First-principles data

With r2SCAN meta-GGA, we obtain for SiC (Imm2) (at 8 GPa) a longest C–X distance (X = first-shell neighbor) of 1.607 Å and a volume change of -3.795 %.
Calculations on AgC₂N₃ (Pnma, #62) (-3% uniaxial strain along [001]) with r2SCAN meta-GGA yield a longest C–X distance (X = first-shell neighbor) of 1.288 Å and a mean lateral strain ε_lat of 1.087 %.